Crystal  Space group  Case  Functional  Remark  Total magnetization of the cell [μ_B]  Largest atomic spin magnetic moment [μ_B]
Ge2CO2  #119  neutral Ge-site vacancy, periodic cell with 25 atoms  r²SCAN+D3(BJ)  -  2  0.691
β-GaAlO3  #12  Mg-for-Ga substitution, dopant: Mg, 16.7%  PW91  doubtful  0.000  0.000
In4P2AsSb  #160  neutral P-site vacancy (site 1 of 2), periodic cell with 32 atoms  DFT-PBE  doubtful: the moment doesn't fit the electron count, so bands are partly filled on this k-mesh  0.556  0.062
GaN  -  Mn-for-Ga substitution, 1/18 substitution  DFT-PBE  -  4  3.418
Ge2SiN4  #122  Al-for-Ge substitution, 1/8 substitution  DFT-PBE  -  0.999  0.063
cristobalite-type GeO2  #92  N-for-O substitution, 1/16 substitution  RPBE  -  1  0.587
Bi2InSbTe6  -  Pb-for-Bi substitution (site 2 of 2) in a sheet, 1/4 substitution  DFT-PBEsol  doubtful: the moment doesn't fit the electron count, so bands are partly filled on this k-mesh  0.505  0.039
cubic BaF2  Fm-3m  Y substituting for Ba, 1 in 8  DFT-r2SCAN  doubtful  0.111  0.002